Computed values

Q: What does RPBE//rev-vdW-DF2 give for O2 adsorbed on the (0001) surface of ruthenium precovered with 1.3 cod per nm² (1.59 nm² cell, cod: 1,5-cyclooctadiene) (remark: the same calculation in rev-vdW-DF2 missed its lab check on clean surfaces; an adsorbed state may be short-lived; it may split as it lands)?
A: The energy of adsorption (negative = exothermic) is -1.45 eV.

Task: estimate the optB88-vdW//rev-vdW-DF2 result for AlCpCl2 adsorbed on Al/Cu-terminated θ-CuAl2(101) (remark: the same calculation in rev-vdW-DF2 missed its lab check).
Answer: energy of adsorption (negative = exothermic) -1.74 eV and formation energy relative to Al(s), CH4(g), HCl(g) and H2(g) 1.68 eV